compound	symmetry	case	theory	remark	result
CoNaO4Ta	Pbcn	-	r2SCAN+U	-	formation energy -2.42 eV/atom
BiO5SiTi	C2/c	-	r2SCAN+U+rVV10	the magnetic order is undecided	magnetic moment 0.00 μB/atom
KMnO2	I-42d	-	r2SCAN meta-GGA	-	largest atomic moment 2.95 μB; magnetisation 0.00 T; lead of parallel spins over the best other order -80 meV per magnetic atom
Ge3In2Sb2	Pm	no spin	r2SCAN+rVV10	-	density 5.54 g/cm³; cohesive energy 3.34 eV/atom; states at Fermi level 0.007 per eV per atom
CoGaSb3Sn2	Pmn21	-	r2SCAN+rVV10	-	formation energy -0.03 eV/atom
Fe2VGa	Fm-3m	double counting: fixed, bands: pbesol, kelvin: 600	PBEsol+DMFT at 600 K with a fixed double counting, paramagnetic	-	paramagnet's gap by DMFT 0.0 eV; paramagnet's largest lasting local moment along one axis by DMFT 0.19 μB; largest instantaneous local moment along one axis by DMFT 1.76 μB
BBe4C2	R-3m	-	r2SCAN meta-GGA	-	density 2.54 g/cm³; energy above competing phases 169 meV/atom; cohesive energy 5.33 eV/atom
As3Sr	C2/m	-	r2SCAN+rVV10	-	volume 25.0 Å³/atom
Cd4Ge3Mn2S18Zn9	P3m1	-	r2SCAN meta-GGA	-	volume 21.2 Å³/atom
Bi3InZn3	P3	-	r2SCAN+rVV10	-	magnetic moment 0.00 μB/atom
Ag2CCrF6O2	P-1	-	r2SCAN meta-GGA	-	formation energy -1.90 eV/atom
AgCoGe2Sn	P21	-	r2SCAN meta-GGA	-	largest atomic moment 0.92 μB; magnetisation 0.03 T; size of the spin polarisation at Fermi level 4 %
BMnMoO4	Pnma	-	r2SCAN+U	-	bulk modulus 160 GPa
Na3Os5Pb2	P-3m1	-	r2SCAN meta-GGA	-	formation energy -0.04 eV/atom
Al2C2Ca	P-3m1	ion: Ca, by: vacancy, directions: 1	r2SCAN (on a learned potential's structures, which DFT didn't relax again where its forces were small, with any size correction from that potential's own relaxations)	-	migration barrier for Ca by vacancies along the easiest path 2.78 eV
Ti2RuO	C2/m	-	r2SCAN meta-GGA	-	volume 12.7 Å³/atom